Simulation summary

InGaN2 (P3m1, no. 156) by GFN1-xTB (tight binding) -> V/N 15 Å^3/atom
ZrTaNb2N4 (Pmm2, no. 25), biaxially strained by +2.4% in the (001) plane by PW91 -> calculated E_g 0.0 eV
MgZn2O3 (Cmc21, no. 36), ε_[010] = -0.8%, uniaxial by rigid-ion Morse (force field) -> energy relative to the unstrained structure 0.221 meV/atom, uniaxial tensile stress (negative in compression) -0.752 GPa
SrAuAs (P63/mmc, no. 194) by RPBE (remark: without LO-TO splitting) -> highest phonon wavenumber at q = 0 (without LO–TO splitting) 142 1/cm